Simulation summary

PBEsol on HSE06 geometries run on 4H-SiC (P6_3mc), Ag replacing Si, 4H polytype, charge 0, spin 3/2, on the hexagonal site of Si, about C3v symmetry, nucleus: Si with 4 C at 1.85 to 1.89 Å, 3.13 Å from the atom with the most spin, mean of 3 alike finished: spin-up minus spin-down electron count in the atom's Voronoi cell = 0.016 electrons
HSE06 run on monoclinic HfO2, Cu–N defect pair (Cu_i–N_O), charge +1, spin 1/2, on the O site with 3 Hf at a mean 2.08 Å, about C1 symmetry, nucleus: Hf with 6 O at 2.05 to 2.25 Å, 1 N at 2.10 Å and 1 Cu at 2.52 Å, 2.52 Å from the atom with the most spin finished: spin-up minus spin-down electron count in the atom's Voronoi cell = 0.000 electrons, d contribution to the site's PAW-sphere spin magnetisation = 0.001 electrons
HSE06 run on diamond cubic Si, vacancy–Bi defect pair (V_Si–Bi_Si), charge -1, spin 1, about C3v symmetry, nucleus: Si with 3 Si at 2.34 Å and 1 Bi at 2.71 Å, 4.51 Å from the atom with the most spin, mean of 3 alike finished: spin-up minus spin-down electron count in the atom's Voronoi cell = 0.051 electrons, atomic s spin population ρ_s (PAW sphere) = 0.004 electrons, spin-up minus spin-down p occupation in the atom's PAW sphere = 0.021 electrons
PBEsol on HSE06 geometries run on HfZrO4 (Pc), vacancy–La defect pair (V_O–La_Hf), polar orthorhombic phase, Hf and Zr in alternate (001) planes, charge 0, spin 1/2, on the O site with 2 Hf and 1 Zr at a mean 2.11 Å, about C1 symmetry, nucleus: La with 7 O at 2.30 to 2.82 Å, part of the defect, 3.7 Å from the atom with the most spin finished: spin-up minus spin-down electron count in the atom's Voronoi cell = 0.187 electrons